Calculated properties

Within DFT (PBEsol), a coherent, periodic (111) multilayer of perovskite-phase CaTiO3 and CaZrO3 (alternating 3 and 1 cation layers, zero stress, space group P21/c, pseudocubic axes with a ≤ b ≤ c) (remark: not checked against measurements) is found to have a unit-cell dimension a of 3.843 Å, a length of lattice vector b of 3.858 Å, a c lattice parameter of 3.858 Å, a V_cell/Z of 57.19 Å³, an average cation–anion–cation bond angle between linked octahedra of 151.2 ° and a largest absolute difference between a cell angle and 90° of 1.3 °.
Cleavage along the (0001) plane of tantalum disilicide (P6_222, #180) (C40 structure, cleaved between layers 2.19 Å apart, both surfaces terminated by Ta and Si) was studied in r2SCAN meta-GGA, where its cleavage stress σ at an opening of 1.05 Å (unrelaxed) equals 29.8 GPa, its cleavage stress σ at an opening of 1.4 Å (unrelaxed) equals 18.6 GPa, its cleavage stress σ at an opening of 1.9 Å (unrelaxed) equals 7.31 GPa, its cleavage stress σ at an opening of 2.6 Å (unrelaxed) equals 2.16 GPa and its cleavage stress σ at an opening of 3.6 Å (unrelaxed) equals 0.56 GPa.
Ca and Zr co-doped wurtzite Al0.75Sc0.25N (8.33% and 8.33% of cation sites, respectively) (σ = 0, Al28Sc12Zr4Ca4N48 SQS (one configuration), homogeneous P reversal, wurtzite → h-BN-like → inverted wurtzite) was studied in r2SCAN meta-GGA (remark: the same calculation in r2SCAN+rVV10 missed its lab check; real films switch at far lower fields), where its forward intrinsic coercive field (maximum-slope estimate from the switching path) equals 12.9 MV/cm and its backward-switching intrinsic Ec, from the steepest gradient of the energy–polarization path equals 12.1 MV/cm.
the aqueous cleavage of the Si-O bond of Si-OH at a corner of the cube Si8O12, whose other corners bear H (a cluster model of SiO2) by water (3 further explicit waters, in pure water, associative path) was studied in ωB97M-V/SMD//B3LYP-D4 (remark: this method missed its lab check; in ωB97M-V/SMD it lies below a neighboring minimum, so is no barrier from that side), where its ΔG(TS2, 2 H transfers) vs. separated reactants at 25 °C equals 91.0 kJ/mol and its ΔG(TS3, 2 H transfers) vs. separated reactants at 25 °C equals 89.0 kJ/mol.
diffusion of the pair of substitutional Mg and a vacancy on Al sites along the (211) twin boundary in θ-CuAl2 was studied in r2SCAN meta-GGA (remark: not checked against measurements; a lower path may exist), where its migration barrier along [01-1] equals 1.16 eV, its in-plane diffusion barrier normal to [01-1] equals 1.16 eV, its lowest activation energy for migration along the boundary minus that in the bulk equals 0.14 eV and its migration barrier in the easiest direction minus the bulk's, plus the segregation energy equals -0.33 eV.
the dissociative (e,2e) ionization of gas-phase TiF4(PH3) to PH3⁺ and neutral TiF4 was studied in CCSD(T)//ωB97X-D3(BJ) (remark: not checked against measurements; some of this molecule's thresholds have a large triples correction), where its thermochemical reaction threshold ΔE(0 K) equals 10.04 eV.
Within PBEsol on r2SCAN+rVV10 geometries, a Pca2_1 Hf0.5Zr0.5O2(111) ferroelectric capacitor with Pt(111) electrodes under short-circuit boundary conditions (6 cation planes thick, ordered alloy, fcc Pt strained to fit the film, abrupt single-domain model, polarization counted from cubic fluorite, with 1 O added for each outermost cation at its top interface) (remark: not checked against measurements; an electrode reconstructed) is found to have an up-minus-down polarization difference in n-type SBH, averaged over both electrodes of 0.22 eV.
the originally bare (1-102) face of alpha-Al2O3 after uptake of 1.6 HF molecules per square nanometer (1.22 nm² surface cell) was studied in RPBE//r2SCAN+rVV10, where its change in the vacuum level from the unmodified surface, with potentials aligned deep in the slab equals 0.57 eV.